DFT results

SnMgSr in Pnma, (001) face, 17.5-Å-thick slab by PBEsol+D3(BJ) (remark: doubtful: the gap is so narrow that the bands may be crossed or inverted) => calculated band gap 0.0 eV
Zn2MoTi2Zr in Cmmm by HSE06 => calculated band gap 0.0 eV
AgZrHf in P4/nmm, (100) face, 7.7-Å-thick slab by HSE06 => calculated band gap 0.0 eV
NbK3Se2Te2 in Fmm2, (110) face, 20.2-Å-thick slab by HISS => calculated band gap 2.3 eV
VCsCl6 in C2/m by PBEsol => calculated band gap 0.7 eV
VCoO4 in C2/m by HISS => calculated band gap 4.1 eV
HfCoSi in Pnma by HISS => calculated band gap 0.0 eV
BaBi3 in C2/m by HSE06 => calculated band gap 0.0 eV